When tetrakis(dimethylamido)zirconium adsorbed on a full inhibitor layer of acetic acid (bound by AcOH → C2H3O2* + ½ H2; 7.4 per nm²) on bare W(110) (1.48 nm² cell, gas at 10 Pa) is calculated with transition-state theory on r2SCAN+rVV10 (remark: not checked against measurements; with estimated vibrations), the log10 of the equilibrium fractional coverage by the intact molecule at 250 °C, ignoring reactions is -10.0.

When MoOCl4 adsorbed on a full inhibitor layer of ethanol (bound by EtOH + OH* → C2H5O* + H2O; 3.4 per nm²) on amorphous SiO₂ with 4.1 OH/nm² (A = 1.45 nm², P = 10 Pa) is calculated with transition-state theory on rev-vdW-DF2//r2SCAN+rVV10 (remark: not checked against measurements; one patch of a glass that a learned potential made; the slab has a lower form; with estimated vibrations), the log10 of the equilibrium fractional coverage by the intact molecule at 400 °C, ignoring reactions is -9.2.

We ran transition-state theory on optB88-vdW//r2SCAN+rVV10 on MoO2Cl2 adsorbed on a full inhibitor layer of HCOOH (bound by HCOOH + NH2* → CHO2* + NH3; 4.3 per nm²) on amorphous Si3N4 with 4.3 NH2 and 4.3 NH per nm² (1.16 nm² cell, gas at 10 Pa) (remark: not checked against measurements; one patch of a glass that a learned potential made; the slab has a lower form; with estimated vibrations) and found that its log10 of the equilibrium fractional coverage by the intact molecule at 400 °C, ignoring reactions is -7.1.

We ran transition-state theory on r2SCAN+rVV10 on bis(cyclopentadienyl)ruthenium adsorbed on a full inhibitor layer of acetylacetone (enol) (bound by Hacac → C5H7O2* + ½ H2; 2.5 per nm²) on bare Ru(0001) (1.57 nm² cell, gas at 10 Pa) (remark: not checked against measurements; with estimated vibrations) and found that its log10 of the equilibrium fractional coverage by the intact molecule at 250 °C, ignoring reactions is -5.3.